formula  case  method  remark  result
amorphous 1:3:2 indium-gallium-zinc oxide  Ga atom (bonded to 4 O at 1.82 to 1.88 Å), melt-quench model no. 5, without defects  r²SCAN with semicore states  such values missed their lab check; a learned potential made the glass  ⁷¹Ga C_Q 8.7 MHz
a-InGaZnO<sub>4</sub> cooled at a rate of 270 × 10¹² K/s  Ga atom (with a share of the trapped electrons; neighbours O at 1.83, 1.86 and 1.89 Å; nearest metal In at 2.63 Å; 3.99 Å from the defect) at interstitial H (charge -1; as a hydroxyl; nearest metals Ga at 2.2 Å, Ga at 2.3 Å, Ga at 2.6 Å, Zn at 2.7 Å and Ga at 2.8 Å)  r²SCAN  such values missed their lab check; a learned potential made the glass; metals trap two of the electrons, and in HSE06 such forms are almost never as stable as charge +1; includes a lasting rearrangement of the glass; the sign means little, as η is near 1  ⁷¹Ga C_Q 9.1 MHz; asymmetry parameter η of the electric field gradient tensor 0.96
Ga<sub>2</sub>O<sub>3</sub> with an amorphous structure  Ga atom (bonded to 4 O at 1.82 to 1.88 Å) (the highest in coupling of 3 such), melt-quench model no. 4, without defects  LAK on r²SCAN geometries  such values missed their lab check; a learned potential made the glass  ⁷¹Ga C_Q 14.2 MHz
amorphous 1:1:2 indium-gallium-zinc oxide  Ga atom (bonded to 4 O; 3.14 Å from the defect) at an O vacancy (charge +2; the missing O was bonded to 1 Ga and 2 Zn; nearest metals Zn at 1.9 Å, Zn at 2.1 Å, Ga at 2.6 Å, Ga at 3.1 Å and Zn at 3.2 Å)  r²SCAN  such values missed their lab check; a learned potential made the glass  ⁷¹Ga C_Q 16.0 MHz; asymmetry parameter η of the electric field gradient tensor 0.49
non-crystalline Ga-Zn oxide of metal composition Ga:Zn = 5:1  Ga atom (bonded to 5 O; 3.97 Å from the defect) at interstitial H (charge -1; as H on metal; nearest metals Ga at 1.7 Å, Ga at 2.0 Å, Ga at 2.2 Å, Ga at 2.7 Å and Ga at 2.9 Å)  HSE06 on r²SCAN geometries  such values missed their lab check; a learned potential made the glass; usually not the lowest form at this charge  ⁷¹Ga C_Q 20.4 MHz
amorphous 2:1:3 indium-gallium-zinc oxide  Ga atom (bonded to 4 O at 1.80 to 1.86 Å), melt-quench model no. 1, without defects  r²SCAN with semicore states  such values missed their lab check; a learned potential made the glass  ⁷¹Ga C_Q -12.2 MHz
non-crystalline In-Ga oxide of metal composition In:Ga = 1:1  Ga atom (bonded to 5 O at 1.86 to 2.04 Å), melt-quench model no. 4, without defects  HSE06 on r²SCAN geometries  such values missed their lab check; a learned potential made the glass  ⁷¹Ga C_Q 6.9 MHz
amorphous In-Ga-Zn oxide (In:Ga:Zn = 1:3:6)  Ga atom (bonded to 4 O; 3.27 Å from the defect) at an O vacancy holding one H (charge +1; as H on metal; the missing O was bonded to 1 Ga and 2 Zn; nearest metals Ga at 1.8 Å, Zn at 1.9 Å, Zn at 2.3 Å, Zn at 2.6 Å and Ga at 3.3 Å)  HSE06 on r²SCAN geometries  such values missed their lab check; a learned potential made the glass  ⁷¹Ga C_Q 26.4 MHz
amorphous 1:2:1 indium-gallium-zinc oxide  Ga atom (bonded to 4 O; 3.51 Å from the defect) at an O vacancy (charge 0; the missing O was bonded to 1 In, 1 Ga and 1 Zn; nearest metals Ga at 1.6 Å, Zn at 1.8 Å, In at 2.0 Å, Zn at 3.4 Å and Ga at 3.5 Å)  r²SCAN  such values missed their lab check; a learned potential made the glass  ⁷¹Ga C_Q 7.2 MHz; asymmetry parameter η of the electric field gradient tensor 0.32